Simulation summary

- Sn₃Ag₂Ca (Immm): r2SCAN computed band-gap energy 0.00 eV
- Au₅PtBa₆ (Cmmm): r2SCAN computed band-gap energy 0.00 eV
- CeRb₄O₄ (P1̄): HSE06 computed band-gap energy 3.36 eV
- CuLi₂P₄O₁₂ (P1̄): HSE06 computed band-gap energy 4.36 eV
- CuMgLaP₂ (P3m1): HSE06 computed band-gap energy 1.04 eV
- 51R-SiC (R3m): HSE06 computed band-gap energy 2.93 eV; vs measured: SiC (α, P63mc): band gap 3.02 eV (indirect)
- MgHTe (C2/m): HSE06 computed band-gap energy 3.58 eV
- CuMg₂Sc (I4/mmm): r2SCAN computed band-gap energy 0.00 eV
- BiLiF₆ (R3̄): HSE06 computed band-gap energy 5.17 eV
- Sn₂Ca₄N (I4₁/amd): HSE06 computed band-gap energy 0.00 eV
- CuMgNa₂H₅ (Cmc2₁): HSE06 computed band-gap energy 3.75 eV
- LiGeSbSe₃ (P3m1): r2SCAN computed band-gap energy 0.87 eV
- Ag₇SbTe₆ (R3): HSE06 computed band-gap energy 0.00 eV
- NpAgNa₂S₄ (P2/m): HSE06 computed band-gap energy 0.07 eV
- CuBiFr₂Br₆ (Fm3̄m): HSE06 computed band-gap energy 1.62 eV
- PuPtPb₂O₆ (C2/m): r2SCAN+U computed band-gap energy 0.00 eV
- Ni2InSe2S (Cc): HSE06 computed band-gap energy 0.58 eV
- C12H16Cl2N2Si (P-1): r2SCAN+rVV10 computed band-gap energy 3.62 eV
- Ru₂Mn₂Cu₃CaO₁₂ (C2/m): HSE06 computed band-gap energy 0.32 eV
- Ba₆TeSe₂S₃ (C2/m): r2SCAN+rVV10 computed band-gap energy 2.04 eV
- PdY₂As₂ (P6₃mc): HSE06 computed band-gap energy 0.00 eV
- ZrCeCa₂N₄ (P2/m): HSE06 computed band-gap energy 1.74 eV
- RhSi₆₄ (P4̄3m): HSE06 computed band-gap energy 0.00 eV
- AlCu₄La₂Ge₃ (P4̄m2): r2SCAN computed band-gap energy 0.00 eV